Simulation summary

| Compound | Symmetry | Case | Theory | Remark | Result |
|---|---|---|---|---|---|
| NbWSi2C4 | P3m1 | neutral Si vacancy (site 1 of 2), 32-atom cell, from the pure elements | r²SCAN+SOC | - | E_f 6.02 eV |
| Ag2AuIn | Imm2, #44 | - | GGA-PBEsol | doubtful | electronic density of states near the Fermi level (within about 0.4 eV) 0.294 states/eV per atom |
| SrSnTeO6 | P312 | (11-20) surface, 5.3 Å film | rVV10 | doubtful: it includes the strain energy of another functional's geometry | surface energy per unit area 1.18 J m-2 |
| Fe2BiSbO8 | Immm | - | HSE12 | not the ground state | net magnetization 0.83 μB per atom |
| (11-20) Co2PdNi surface | P-6m2, #187 | slab thickness = 6.4 Å | r²SCAN | - | surface energy per unit area 1.92 J m-2 |
| (010) CsRbAuP surface | Ama2, #40 | slab thickness = 19.0 Å | r²SCAN+D4 | - | electron affinity χ 1.94 eV |
| Mg2RhSi | P63/mmc, #194 | - | SCAN+rVV10 | doubtful: it includes the strain energy of another functional's geometry | ΔHf -0.63 eV/atom |
| Mg3Y3IrPt2 | P-62m, #189 | - | LDA | - | theoretical bandgap energy 0.00 eV |
| (10-10) Os2B3 surface | P63/mmc, #194 | slab thickness = 10.1 Å | r²SCAN | - | electron work function 5.20 eV |
| (101) La4YSn3 surface | I4/mcm, #140 | slab thickness = 13.9 Å | r²SCAN+SOC | - | electron work function 3.08 eV |
| Tl2MnSnCl6 | R-3 | - | GGA-PBEsol | not the ground state | θD^el 135.0 K |
| Sr5O4 | I4/m, #87 | barium incorporated on the strontium sublattice (5-fold site), 1/20 substitution | HSE | - | theoretical maximum bandgap in the neighbourhood of the Fermi energy 2.322 eV; theoretical energy gap between occupied and unoccupied states 0.454 eV |